formula & space group & case & theory & remark & result \\
\hline
Cr$_6$IrRh & Pm-3 & +2% biaxial strain parallel to (001) & AM05 & - & average DOS within approximately ±0.2 eV of the Fermi level 1.600 states/eV per atom \\
CeNi$_2$In & Fm-3m & - & HSE06 & - & average DOS within approximately ±0.2 eV of the Fermi level 0.794 states/eV per atom; average band velocity magnitude at E$_F$ 4.814 10⁵ m/s \\
BaRu$_2$SiP & I4mm & uniaxially strained by -2% along [001] & PBEsol & - & average DOS within approximately ±0.2 eV of the Fermi level 0.386 states/eV per atom; E$_{strain}$ 1.420 meV/atom; uniaxial stress (tension positive) -1.266 GPa \\
ScV$_2$Ga$_4$ & I4/mmm & at 8 gigapascals & LDA & - & average DOS within approximately ±0.2 eV of the Fermi level 0.518 states/eV per atom \\
ScHf$_2$NbC$_4$ & P2/m & - & HSE06 & - & average DOS within approximately ±0.2 eV of the Fermi level 0.105 states/eV per atom \\
GdYP$_2$ & R-3m & - & r2SCAN & - & average DOS within approximately ±0.2 eV of the Fermi level 0.079 states/eV per atom; spin polarization around the Fermi energy 29.29 %; largest atomic spin magnetic moment 6.790 μB \\
Sb2RuFeO6 & Cm & - & r2SCAN & - & average DOS within approximately ±0.2 eV of the Fermi level 0.245 states/eV per atom; spin polarization around the Fermi energy -99.79 %; largest atomic spin magnetic moment 4.054 μB \\
TiPtSi$_2$ & Pmmm & uniaxially strained by -3% along [010] & LDA & - & average DOS within approximately ±0.2 eV of the Fermi level 0.533 states/eV per atom; average band velocity magnitude at E$_F$ 4.974 10⁵ m/s \\
Ta$_2$W$_3$ & R-3m & uniaxially strained by -4.5% along [0001] & AM05 & - & average DOS within approximately ±0.2 eV of the Fermi level 0.505 states/eV per atom; E$_{strain}$ 35.59 meV/atom; uniaxial stress (tension positive) -16.81 GPa \\
Fe$_7$Ga & I4/mmm & - & r2SCAN & - & average DOS within approximately ±0.2 eV of the Fermi level 0.520 states/eV per atom; spin polarization around the Fermi energy -39.95 %; largest atomic spin magnetic moment 2.650 μB \\
ErAuAg$_4$ & F-43m & - & HSE06 & not the ground state & average DOS within approximately ±0.2 eV of the Fermi level 1.525 states/eV per atom; spin polarization around the Fermi energy -69.23 %; largest atomic spin magnetic moment 2.619 μB \\
Sr$_4$RhAg$_3$ & R-3m & - & PBEsol & - & average DOS within approximately ±0.2 eV of the Fermi level 0.534 states/eV per atom; G$_H$ 17.11 GPa; E$_{VRH}$ 44.65 GPa; C$_{11}$ 60.25 GPa; C$_{12}$ 28.42 GPa; C$_{13}$ 24.82 GPa \\